First-principles data

r2SCAN predicts that a neutral Ga vacancy in CoGa2S4 (I-4) (Ga-rich) has a formation energy of 4.14 eV.

r2SCAN gives a neutral Ge vacancy in ThGeO4 (I41/a) (Ge-rich) a formation energy of 10.23 eV.

r2SCAN gives a neutral missing lanthanum atom in lanthanum gold antimonide La<sub>2</sub>AuSb<sub>4</sub> (#115) (La-rich) a formation energy of 5.39 eV.

r2SCAN gives a neutral N vacancy in K2W7N12 (P-31m) (N-rich) a formation energy of 0.92 eV.

r2SCAN gives a neutral missing titanium atom in magnesium titanium oxide Mg<sub>22</sub>Ti<sub>6</sub>O<sub>27</sub> (#65) (Ti-rich) a formation energy of 0.57 eV.

r2SCAN gives a neutral missing scandium atom in scandium platinum boride Sc<sub>8</sub>Pt<sub>24</sub>B (#221) (Sc-rich) a formation energy of 5.50 eV.

r2SCAN gives a neutral missing copper atom in Rh-Cu-Al compound RhCu<sub>7</sub>Al<sub>6</sub> (#156) (Cu-rich) a formation energy of 0.28 eV.

r2SCAN gives a neutral missing cobalt atom in Mg-Co-Ni-Ir compound Mg<sub>2</sub>CoNiIr<sub>2</sub> (#40) (Co-rich) a formation energy of 1.19 eV.

r2SCAN gives a neutral missing silicon atom in O<sub>3</sub>SiV (#15) (Si-rich) a formation energy of 3.85 eV.

r2SCAN gives a neutral missing silver atom in silver copper indium selenide AgCuIn<sub>2</sub>Se<sub>4</sub> (#82) (Ag-rich) a formation energy of 0.42 eV.

r2SCAN gives a neutral N vacancy in Be3VN3 (P-6m2) (N-rich) a formation energy of 3.47 eV.

r2SCAN gives a neutral missing oxygen atom in Ba<sub>3</sub>Bi<sub>4</sub>K<sub>5</sub>O<sub>24</sub>Zr<sub>4</sub> (#215) (O-rich) a formation energy of 0.14 eV.

r²SCAN+rVV10 predicts that a neutral missing lead atom in calcium lead sulfide CaPbS<sub>2</sub> (#123) (Pb-rich) has a formation energy of 1.60 eV.

r2SCAN gives a neutral missing germanium atom in Ge<sub>9</sub>Mg<sub>7</sub>O<sub>24</sub> (#3) (Ge-rich) a formation energy of -0.47 eV.

r²SCAN+rVV10 predicts that a neutral missing aluminum atom in aluminum telluride AlTe (#12) (Al-rich) has a formation energy of 1.18 eV.

r2SCAN gives a neutral missing oxygen atom in gallium vanadium oxide Ga<sub>3</sub>VO<sub>7</sub> (#160) (O-rich) a formation energy of 4.35 eV.

r2SCAN gives a neutral missing platinum atom in Mg-Pt-Zn compound Mg<sub>24</sub>Pt<sub>15</sub>Zn<sub>10</sub> (#160) (Pt-rich) a formation energy of 0.27 eV.

r²SCAN+U gives a neutral missing oxygen atom in strontium nickel oxide SrNiO<sub>3</sub> (#12) (O-rich) a formation energy of 0.16 eV.

r²SCAN+rVV10 gives a neutral missing sulfur atom in barium lead sulfide BaPb<sub>2</sub>S<sub>3</sub> (#71) (S-rich) a formation energy of 3.07 eV.

r2SCAN predicts that a neutral missing oxygen atom in As<sub>2</sub>O<sub>7</sub>Sn (#4) (O-rich) has a formation energy of 2.45 eV.

r²SCAN+rVV10 predicts that a neutral missing oxygen atom in monoclinic AsFeO<sub>4</sub> (O-rich) has a formation energy of 2.45 eV.

r2SCAN predicts that a neutral N vacancy in BaCeTiN3 (P21/c) (N-rich) has a formation energy of 4.12 eV.

r2SCAN gives a neutral missing platinum atom in Ba-Pt compound BaPt<sub>5</sub> (#191) (Pt-rich) a formation energy of 0.95 eV.

r2SCAN gives a neutral Mn vacancy in LaMnSb2 (P4/nmm) (Mn-rich) a formation energy of 0.40 eV.

r2SCAN gives a neutral missing manganese atom in Mn-Ni-Al compound MnNiAl<sub>2</sub> (#139) (Mn-rich) a formation energy of -0.17 eV.

r2SCAN predicts that a neutral missing aluminum atom in Al<sub>32</sub>AsP<sub>31</sub> (#6) (Al-rich) has a formation energy of 2.20 eV.

r2SCAN gives a neutral missing oxygen atom in lithium bismuth niobium oxide Li<sub>12</sub>BiNb<sub>3</sub>O<sub>16</sub> (#160) (O-rich) a formation energy of 1.79 eV.

r²SCAN+U predicts that a neutral missing oxygen atom in GeH<sub>6</sub>NiO<sub>6</sub> (#4) (O-rich) has a formation energy of 3.77 eV.

r²SCAN+rVV10 predicts that a neutral missing sulfur atom in lead lanthanum sulfide Pb<sub>5</sub>La<sub>2</sub>S<sub>8</sub> (#12) (S-rich) has a formation energy of 2.84 eV.

r2SCAN predicts that a neutral missing cobalt atom in quaternary Heusler AlCoFeTi (Co-rich) has a formation energy of 2.86 eV.

r²SCAN+rVV10 gives a neutral missing tellurium atom in GeSr<sub>4</sub>Te<sub>2</sub> (#122) (Te-rich) a formation energy of 4.47 eV.

r2SCAN predicts that a neutral missing calcium atom in Ca-Rh-In compound Ca<sub>2</sub>Rh<sub>2</sub>In (#71) (Ca-rich) has a formation energy of 3.10 eV.